Compound & Symmetry & Functional & Remark & Total energy with respect to the Cmcm structure [meV atom⁻¹] \\
\hline
alpha-ZrSi & Pnma, no. 62 & WC & doubtful: it includes the strain energy of another functional's geometry & 0.15 \\